Calculated properties

Task: estimate the SevenNet-l3i5+D3(BJ) (machine-learned potential) result for BiSbAlS4I (space group Cm) (remark: without LO-TO splitting).
Answer: ω_max(Γ) 354 cm^-1

Q: What does PET-OMAD-S (machine-learned potential) give for In4PSb3 (space group No. 160) (-4.5% biaxial strain in the (0001) plane) (remark: without LO-TO splitting)?
A: The ω_max(Γ) is 302 cm^-1.

Task: estimate the r²SCAN result for CrInO2 (space group No. 166) (remark: without LO-TO splitting).
Answer: ω_max(Γ) 612 cm^-1

Task: estimate the PBEsol result for RhIrBaP2 (space group No. 119) (remark: without LO-TO splitting).
Answer: ω_max(Γ) 417 cm^-1